{"formula": "YSc4O", "sg": "Cmcm", "xc": "DFT (r2SCAN)", "formation enthalpy [eV per atom]": -0.94}
{"formula": "LiPdTe", "sg": "No. 216", "xc": "DFT (r2SCAN)", "formation enthalpy [eV per atom]": -0.71}
{"formula": "BaS4O13", "sg": "No. 15", "xc": "DFT (r2SCAN)", "K_0 [GPa]": 22}
{"formula": "OsRh36Sn23", "sg": "No. 146", "xc": "DFT (r2SCAN)", "K_0 [GPa]": 162}